DFT results

crystal & system & method & remark & share of the assigned vibration in the band [%] \\
\hline
low-cristobalite SiO$_2$(101) (single-silanol coverage: 4.9 nm⁻²) & band of the rock of CH3 bonded to N (the higher in wavenumber of 2 such; 3 modes per cell) at the reacting site after the step Hf-O-H* + Zr(NMe2)4 → Hf-O-Zr(NMe2)3* + HNMe2 (earlier: HfCl4 binds at O-H and loses Cl as HCl, then H2O replaces the grafted group's Cl with OH, releasing HCl (three times)), 1.6 nm² supercell & r2SCAN+rVV10 & the product may have lower forms & 68 \\
Ru(0001) + 1/4 ML O (hcp hollows, 2×2) & band of the bend of CH bonded to two C and Ru (mixed with the C-C stretch of CH bonded to two C and Ru; the 5th highest in wavenumber of 7 such; 2 modes per cell) at the reacting site after the step RuCp2 → Ru(C5H5)* + C5H5*, 1.0 nm² supercell & r2SCAN+rVV10 & the product may have lower forms & 52 \\
bare Mo(110) surface & band of the up-and-down vibration of H bonded to three Mo (mixed with the in-plane vibration of H bonded to three Mo; one mode per cell) at the reacting site after the step Me* → CH2* + H* (earlier: Me is adsorbed alone), 1.1 nm² supercell & r2SCAN+rVV10 & the product may have lower forms & 61 \\
(10$\bar{1}$0) face of AlN whose topmost Al atoms each carry one NH$_2$ and whose topmost N atoms each carry one H & band of the rock of CH3 bonded to N (mixed with the rock of CH3 bonded to C; the higher in wavenumber of 2 such; 3 modes per cell) at the reacting site after the step N-H* + Hf(NEtMe)4 → N-Hf(NEtMe)3* + HNEtMe, 0.9 nm² supercell & r2SCAN+rVV10 & noisy force constants; the product may have lower forms & 36 \\
hydroxylated monoclinic HfO2(001), with 7.6 bridging OH per nm² & band of the antisymmetric Hf-O stretch of OH bonded to three Hf (mixed with the antisymmetric Hf-O stretch of OH bonded to two Hf; one mode per cell) at the reacting site after the step O-H* + HfCl4 → O-HfCl3* + HCl, 1.1 nm² cell & r2SCAN+rVV10 & the product may have lower forms; less sure, as it couples to atoms that were held & 44 \\
pristine Ge(100) in the p(2×2) asymmetric-dimer structure & band of the skeletal bend at N bonded to two C, Ge and Hf (mixed with the Ge-N stretch of N bonded to two C, Ge and Hf; skeletal bend at Hf bonded to two Ge and three N; the 2nd highest in wavenumber of 3 such; 3 modes per cell) at the reacting site after the step Hf(NEtMe)4 → Hf(NEtMe)3* + NEtMe*, 1.3 nm² supercell & r2SCAN+rVV10 & the product may have lower forms & 30 \\
Si$_{0.5}$Ge$_{0.5}$(100) with OH at each dimer's Si site and H at its Ge site, arranged on alternate sides of the dimer row & band of the bend of OH bonded to Si (mixed with the Si-O stretch of OH bonded to Si; 2 modes per cell) at the reacting site after the step O-H* + HfCl4 → O-HfCl3* + HCl, 1.2 nm² supercell & r2SCAN+rVV10 & one random arrangement of the alloy; the product may have lower forms & 44 \\
Si(100)-(2×1), with one H on each dimer atom & band of the symmetric Si-Cl stretch of Cl bonded to Si (mixed with the Si-Si stretch of Si bonded to C, two Cl and Si; one mode per cell) at the reacting site after the step Si-H* + Si(nPr)Cl3 → Si-Si(nPr)Cl2* + HCl, 1.2 nm² cell & r2SCAN+rVV10 & the product may have lower forms & 55 \\